{"compound": "K1 P1 S1 Se2", "space_group": "Immm, #71", "method": "r2SCAN+rVV10", "energy above the convex hull [meV atom⁻¹]": 22, "cohesive energy of the solid [eV/atom]": 3.25, "D_calc [g/cm^3]": 3.12}